When amorphous InGaZnO4 of low density (5.24 g/cm³) is calculated with DD-RSH-CAM (Thomas-Fermi range) (remark: a learned potential made the glass; this method's gaps are too wide, to judge by measurements; larger cells give narrower gaps), the calculated E_g including tail states is 4.56 eV. We ran r²SCAN ΔSCF on r²SCAN+rVV10 geometries on an F atom (bonded to W; one of 6 alike) of intact adsorbed WF6 on amorphous Al₂O₃ with 7.2 OH groups/nm² (surface concentration Γ = 0.90 nm⁻²) (remark: not checked against measurements; one small patch, and a learned potential made the glass; the surface is metastable, as it has a lower form; a bond of the surface opens) and found that its initial-state component of the F 1s binding energy shift with respect to F bound to W in gaseous WF₆ is -1.42 eV. We ran harmonic transition-state theory on optB88-vdW//rev-vdW-DF2 on the reaction Ru(dmbd)* → Ru(CH3C(CH2)C(CH2)CH2)* + H* on Ru/Si-terminated CsCl-type RuSi(110) (dmbd: 2,3-dimethylbutadiene) (remark: the same calculation in rev-vdW-DF2 missed its lab check on barriers; the barrier may be too low, as DFT didn't follow the whole path) and found that its log10 of the forward rate constant in s⁻¹ at 200 °C is 1.7, its log10 of the forward rate constant in s⁻¹ at 300 °C is 3.6, its log10 of the forward rate constant in s⁻¹ at 400 °C is 5.0 and its 300 °C reverse rate constant per site at unit coverages, log10(k/s⁻¹) is 7.9. We ran RPBE//rev-vdW-DF2 on the surface reaction SiH₄(ads) + F(ads) → SiH₃(ads) + HF(ads) on Mo(110) bearing 7.1 preadsorbed F per nm² (cell cross-section 1.12 nm^2) (remark: the layer rearranges into a higher form than its reference, and a lower one may exist; an adsorbed state may be short-lived; it may split as it lands; only an estimate, as no saddle converged) and found that its energy barrier measured from the isolated adsorbed reactants is 1.28 eV. We ran PBEsol on r²SCAN+rVV10 geometries on a free-standing (01-11) film of 6 cation layers cut from hexagonal (P-3m1) La2O3 (orientation referred to a 3.9 Å × 3.9 Å × 6.1 Å cell, 2×1 periodic cell, after adsorption of 5 H₂O per 55 Å² on each face) (remark: the same calculation in r2SCAN+rVV10 missed its lab check) and found that its surface energy γ (mean of both faces, relative to the crystal and free H2O at 0 K) is -0.8 J m⁻² and its total-energy change on adsorption per H₂O added to the pristine slab (negative if stabilizing) is -1.045 eV. We ran LC-ωPBE-D3(BJ)/SMD//B3LYP-D4 on Si-O bond breaking by HF₂⁻(aq) in a cluster model of hydrogen silsesquioxane (SiH(OH)₂-OSiH₃) (1 M etchant, 3 more waters treated explicitly, associative channel) (remark: this method missed its lab check) and found that its relative Gibbs energy of the pre-reactive complex (25 °C, separated reactants as zero) is 14.6 kJ/mol, its ΔG_TS1 relative to the sum of the isolated reactants (Si–F bond making, T = 25 °C) is 45.1 kJ/mol, its free energy of the adduct intermediate relative to the isolated reactants at 25 °C is 32.2 kJ/mol, its relative Gibbs energy of TS2 (Si-O cleavage and H transfer, 25 °C, separated reactants = 0) is 38.8 kJ/mol and its free energy of the product complex with respect to the isolated reactants at 25 °C is 14.8 kJ/mol. When anatase TiO2 with 2 B for Ti and 1 O vacancy in 12 formula units (lowest arrangement found, stress-free, space group P1, the ideal anatase cell's axes a ≤ b) is calculated with DFT-PBEsol (remark: not checked against measurements; an anion lies between two sites, so this means little; includes local shifts around the defects), the average Ti polar off-centering along a is 0.009 Å, the site-averaged Ti polar displacement δ_b is 0.010 Å and the mean Ti polar displacement along the c axis is 0.043 Å. We ran r²SCAN+rVV10 on the etch step (*O)3Si(CH3) + H2O(g) → (*O)2Si(CH3)(OH) + *OH (H2O breaking the Si-O back bond) on (101) surface of α-cristobalite SiO₂ with a single-silanol density of 4.9 nm⁻² (supercell cross-section 1.63 nm²) and found that its Si-O distance at the transition state (a bond that the reaction forms) is 1.90 Å, its O-H distance at the transition state (a bond that the reaction forms) is 1.21 Å, its scissile O–H bond length in the transition structure is 1.20 Å, its scissile Si–O bond length in the transition structure is 2.00 Å and its lower limit on the imaginary-mode frequency ν_i at the saddle point is 748 1/cm. We ran r²SCAN on r²SCAN+rVV10 geometries on a surface Al atom (bonded to 7 Al, and to Si of the adsorbate; 0.3 Å above the adsorbate-free surface's top heavy atom) beside the adsorbed product of the step SiMe3(NMe2) → SiMe3* + NMe2* on uncovered (111) face of aluminum (surface concentration Γ = 0.91 nm⁻²) (remark: the product may have lower forms) and found that its atoms-in-molecules (AIM) charge on Al in the ground state is 0.57 e and its Al Bader charge (core-hole state, incl. hole charge) is -1.06 e. We ran harmonic transition-state theory on rev-vdW-DF2 on BH₂Cl(a) → BH₂(a) + Cl(a) on the Ru(0001) facet (remark: this method missed its lab check on barriers) and found that its log10 of the forward rate constant in s⁻¹ at 200 °C is 9.9, its log10 of the forward rate constant in s⁻¹ at 300 °C is 10.4, its log10 of the forward rate constant in s⁻¹ at 400 °C is 10.8, its 300 °C reverse rate constant per site at unit coverages, log10(k/s⁻¹) is 6.1 and its reactive sticking coefficient at 300 °C (log10) is 0.0. We ran HSE06 on r²SCAN+rVV10 geometries on HfO₂:Sr (Pca2₁, 6.25% cation-site substitution, 3.12% of O sites vacant for charge balance) ((111) film, ε_xx = ε_yy = 0%, single SQS cell (Hf₃₀Sr₂O₆₂)) (remark: not checked against measurements) and found that its calculated bandgap (counting any defect levels) is 5.2 eV. We ran transition-state theory on optB88-vdW//r²SCAN+rVV10 on the reaction O-H* + Hf(NMe2)4 → O-Hf(NMe2)3* + HNMe2 (Hf(NMe2)4 = tetrakis(dimethylamido)hafnium) at a full inhibitor layer of hexafluoroacetylacetone (enol) (bound by Hhfac + OH* → C5HO2F6* + H2O; 2.5 per nm²) on amorphous HfO₂ with 6.7 OH/nm² (1.19 nm² surface unit cell, gas-phase pressure of 10 Pa) (remark: not checked against measurements; a surface atom is drawn up, over an unknown barrier; an unconfirmed saddle; one patch of a glass that a learned potential made; with estimated vibrations) and found that its log10 of the site-normalized net reaction rate in s⁻¹ at 150 °C, with competing channels neglected is -21.2, its log10 of the site-normalized net reaction rate in s⁻¹ at 250 °C, with competing channels neglected is -18.2 and its log10 of the site-normalized net reaction rate in s⁻¹ at 350 °C, with competing channels neglected is -16.1. When a free-standing (101) film of 10 cation layers cut from polar orthorhombic (Pca21) ZrO2 (polar axis c, bare, faces named by its polarization as cut) is calculated with r²SCAN+rVV10 (remark: not checked against measurements; the film left that phase as it relaxed, and what it became depends on the search), the cation layer 7–8 spacing (numbering from the +P face) is 1.525 Å, the cation layer 8–9 spacing (numbering from the +P face) is 2.207 Å and the cation layer 9–10 spacing (numbering from the +P face) is 1.333 Å. We ran ωB97M-V//ωB97X-D3(BJ) on TiF₂Cl⁻(g) → TiFCl(g) + F⁻(g) (remark: not checked against measurements; a ground state's spin is unsure) and found that its dissociation energy D_0 is 4.29 eV. When SiBrCl₂(ads) on Mo₅Si₃(110) with Si termination is calculated with rev-vdW-DF2, the net QTAIM charge on the adsorbate is -0.41 e, the work function change upon adsorption at one adsorbate per 1.01 nm² is 0.36 eV and the highest adsorbate normal-mode frequency (harmonic approximation) is 482 1/cm. We ran DFT-r2SCAN on an In atom (bonded to 5 O; 2.78 Å from the defect) at interstitial H (charge -1; as a hydroxyl; nearest metals In at 2.6 Å, Ga at 2.7 Å, In at 2.8 Å, In at 2.9 Å and In at 2.9 Å) in amorphous oxide with a metal composition of In:Ga:Zn = 2:2:1 (remark: not checked against measurements; a learned potential made the glass; the structure isn't a minimum in HSE06; metals trap two of the electrons, and in HSE06 such forms are almost never as stable as charge +1; includes a lasting rearrangement of the glass; without the cell's charged background, about 0.2 eV higher per unit of positive charge; with the core hole its sign may differ) and found that its initial-state In 1s core-level binding energy shift relative to the In average in the defect-free film is 0.53 eV and its initial-state In 1s core-level binding energy shift relative to the same atom in the defect-free structure is 0.05 eV.